DFT results

Cd2ZnSeSTe (space group No. 5)
functional: WC
remark: doubtful: it includes the strain energy of another functional's geometry
energy relative to the composition-weighted average of Cd2ZnS2Te and Cd2ZnSe2Te in their Imm2 forms: 0.121 meV/atom

Cd4Zn2SeS3Te2 (space group No. 5)
functional: B1WC
remark: doubtful: it includes the strain energy of another functional's geometry
energy relative to the composition-weighted average of Cd2ZnS2Te and Cd2ZnSe2Te in their Imm2 forms: 1.609 meV/atom